| crystal | system | method | remark | through-thickness electric field in the film (positive along P, negative against it) [MV/cm] |
|---|---|---|---|---|
| wurtzite-phase Al0.67Sc0.33N (0001) layer between two grounded Ti-terminated TiN (111) contacts | 8 cation planes thick, ordered alloy with zigzag chains of the rarer cation, rock-salt TiN strained to fit the film, abrupt single-domain model, with Al in place of all the outermost cations at its top interface, polarized away from the top interface | r2SCAN+rVV10 | not checked against measurements; the electrode is strained by up to 5.6% | 6.3 |
| short-circuited Ru(0001)/ZrO2(111)/Ru(0001) capacitor with a polar Pca2_1 film | 6 cation planes thick, hcp Ru strained to fit the film, abrupt single-domain model, polarization counted from cubic fluorite, with 1/2 F added for each outermost cation at its top interface, polarized toward the top interface | LDA on r2SCAN+rVV10 geometries | not checked against measurements; rough, as the potential in the film isn't linear; the film became distorted at an interface | 1.2 |